Simulation summary

Task: estimate the r2SCAN+rVV10 result for the reaction NH2* + H2S → SH* + NH3 (surface group's replacement) on amorphous Si3N4 with 4.3 NH2 and 4.3 NH per nm² (A$_{cell}$ = 1.16 nm²) (remark: one patch of a glass that a learned potential made).
Answer: highest occupied level of the slab (before the step, relative to vacuum) -4.51 eV, lowest unoccupied level of the slab (before the step, relative to vacuum) -0.78 eV, change in the cell's outward dipole (at the transition state, from the surface before the step) -0.32 e Å and Hirshfeld charge of the reacting Si atom (at the transition state) 0.48 e

Q: What does r2SCAN+rVV10 give for the reaction O-SiMe(NMe2)2* + H2O → O-SiMe(NMe2)(OH)* + HNMe2 (co-reactant's ligand exchange; following O-H* + SiMe(NMe2)3 → O-SiMe(NMe2)2* + HNMe2; the grafted Si is bonded to one O of the surface) on α-cristobalite SiO$_2$(101) surface with 4.9 single silanol groups/nm² (A$_{cell}$ = 1.63 nm²)?
A: The highest occupied level of the slab (before the step, relative to vacuum) is -5.12 eV, the lowest unoccupied level of the slab (before the step, relative to vacuum) is -0.97 eV, the highest occupied level of the slab (after the step, with any gaseous product gone, relative to vacuum) is -5.57 eV and the lowest unoccupied level of the slab (after the step, with any gaseous product gone, relative to vacuum) is -1.18 eV.

Q: What does r2SCAN+rVV10 give for the reaction O-H* + Zr(OMe)4 → O-Zr(OMe)3* + MeOH (first ligand exchange) on hydroxylated monoclinic ZrO$_2$($\bar{1}$11), with 4.5 bridging OH per nm² (A$_{cell}$ = 1.33 nm²)?
A: The highest occupied level of the slab (before the step, relative to vacuum) is -6.53 eV, the lowest unoccupied level of the slab (before the step, relative to vacuum) is -2.10 eV and the change in the cell's outward dipole (at the transition state, from the surface before the step) is 0.43 e Å.

Q: What does r2SCAN+rVV10 give for the etch step (*Ge)2(*GeH)Ge(SH) + HBr(g) → (*Ge)2(*GeH)GeBr + H2S(g) (HBr replacing SH) on SH/H-terminated Ge(100)-(2×1) (one of each per dimer, all SH on one side of the row) (Ge centre, initial d(Ge–S) = 2.27 Å, d(Ge–Ge) = 2.45, 2.46, 2.51 Å, breaking the bond initially 2.27 Å long, 1.28 nm² cell) (remark: its k-points omit Γ, so the gap may be too wide)?
A: The highest occupied level of the slab (before the step, relative to vacuum) is -5.39 eV, the lowest unoccupied level of the slab (before the step, relative to vacuum) is -4.02 eV and the highest occupied level of the slab (after the step, with any gaseous product gone, relative to vacuum) is -5.47 eV.

Q: What does r2SCAN+rVV10 give for the etch step (*Si)3Si(OH) + HF(g) + HF(g) → (*Si)3SiF + HF(g) + H2O(g) (HF replacing OH, with a second HF as the proton's relay) on silicon (111) with a full monolayer of OH, one on each top-layer atom (A$_{cell}$ = 1.15 nm²) (remark: its k-points omit Γ, so the gap may be too wide)?
A: The highest occupied level of the slab (before the step, relative to vacuum) is -4.56 eV, the lowest unoccupied level of the slab (before the step, relative to vacuum) is -3.26 eV and the highest occupied level of the slab (after the step, with any gaseous product gone, relative to vacuum) is -4.76 eV.

Q: What does r2SCAN+rVV10 give for the reaction H* + H* → H2(g) (recombinative desorption) at two top atoms that face each other across a trough (Al-H and As-H) on (110)-oriented AlAs surface, otherwise free of adsorbates (A$_{cell}$ = 1.36 nm²) (remark: its k-points omit Γ, so the gap may be too wide)?
A: The highest occupied level of the slab (before the step, relative to vacuum) is -5.69 eV, the lowest unoccupied level of the slab (before the step, relative to vacuum) is -3.93 eV and the highest occupied level of the slab (after the step, with any gaseous product gone, relative to vacuum) is -5.81 eV.

Task: estimate the r2SCAN+rVV10 result for the etch step PF3(g) → F (on 1 Ga) + PF2 (on 1 As) (PF3 breaking its P-F bond) on clean GaAs(110) (A$_{cell}$ = 1.35 nm²) (remark: its k-points omit Γ, so the gap may be too wide).
Answer: highest occupied level of the slab (before the step, relative to vacuum) -5.54 eV and lowest unoccupied level of the slab (before the step, relative to vacuum) -3.86 eV

Task: estimate the r2SCAN+rVV10 result for the etch step CHF3(g) → CF2 (near the surface, with no covalent bond to it) + F (on 1 C) + H (on 1 C) (CHF3 breaking its C-F bond) on clean, unpassivated diamond(100) (2 × 1) with non-buckled dimers (A$_{cell}$ = 1.01 nm²) (remark: its k-points omit Γ, so the gap may be too wide; r2SCAN+rVV10's magnetism here may be an artefact).
Answer: highest occupied level of the slab (before the step, relative to vacuum) -5.95 eV and lowest unoccupied level of the slab (before the step, relative to vacuum) -4.12 eV

Task: estimate the r2SCAN+rVV10 result for the etch step *GaBr + HBr(g) → *GaBr-Br + H (on 1 Sb), where Br is shared with Ga (HBr splitting its H-Br bond; once the site has reacted with 1 HBr) on clean GaSb(110) (A$_{cell}$ = 1.58 nm²) (remark: its k-points omit Γ, so the gap may be too wide).
Answer: highest occupied level of the slab (before the step, relative to vacuum) -5.32 eV and lowest unoccupied level of the slab (before the step, relative to vacuum) -4.01 eV

Task: estimate the r2SCAN+rVV10 result for the reaction O-SiH(NMe2)2* + H2O → O-SiH(NMe2)(OH)* + HNMe2 (co-reactant's ligand exchange; following O-H* + SiH(NMe2)3 → O-SiH(NMe2)2* + HNMe2; the grafted Si is bonded to one O of the surface) on ($\bar{1}$11) surface of monoclinic HfO$_2$, hydroxylated with 2.3 terminal and 2.3 bridging OH per nm² (A$_{cell}$ = 1.31 nm²).
Answer: highest occupied level of the slab (after the step, with any gaseous product gone, relative to vacuum) -6.40 eV, lowest unoccupied level of the slab (after the step, with any gaseous product gone, relative to vacuum) -1.92 eV and change in the cell's outward dipole (after the step, with any gaseous product gone, from the surface before the step) -0.20 e Å

Task: estimate the r2SCAN+rVV10 result for the reaction Ga(C2H5)2* → GaC2H5* + H* + C2H4(g) (β-hydride elimination; the group's β H atom goes to a surface Ga atom that is three or more bonds from its site) at two bonded surface atoms (Ga-H and P-Ga(C2H5)2) on (110)-oriented GaP surface, otherwise free of adsorbates (A$_{cell}$ = 1.25 nm²) (remark: its k-points omit Γ, so the gap may be too wide).
Answer: highest occupied level of the slab (before the step, relative to vacuum) -5.23 eV, lowest unoccupied level of the slab (before the step, relative to vacuum) -3.31 eV and highest occupied level of the slab (after the step, with any gaseous product gone, relative to vacuum) -5.30 eV

Q: What does r2SCAN+rVV10 give for the etch step *Al + *OH + HI(g) → *Al-I + H2O(g) (HI turning OH into H2O) on AlN(10-10), with one OH on each top Al and one H on each top N (0.93 nm² cell) (remark: the surface is metastable, as it has a lower form)?
A: The highest occupied level of the slab (before the step, relative to vacuum) is -6.95 eV, the lowest unoccupied level of the slab (before the step, relative to vacuum) is -1.85 eV, the highest occupied level of the slab (after the step, with any gaseous product gone, relative to vacuum) is -6.84 eV and the lowest unoccupied level of the slab (after the step, with any gaseous product gone, relative to vacuum) is -2.19 eV.